| crystal | symmetry | system | method | remark | γ_surf [J/m²] | measured |
|---|---|---|---|---|---|---|
| wurtzite copper monochloride (11-20) | P63mc | 5.7 Å slab | PBE+D3(BJ) | doubtful: it includes the strain energy of another functional's geometry | 0.1 | - |
| Ga3AlPAs3 (010) | Cm | 9.9 Å slab | PET-OMat-S (machine-learned potential) | - | 0.6 | - |
| AlIn (101) | P4/mmm | 12.9 Å slab | DFT-LDA | doubtful: it includes the strain energy of another functional's geometry | 0.6 | - |
| WZ indium monophosphide (10-10) | - | 14.5 Å slab | Vashishta (force field) | - | 0.5 | InP (F-43m): surface energy 0.86 J/m² ((110) face, fracture surface energy) |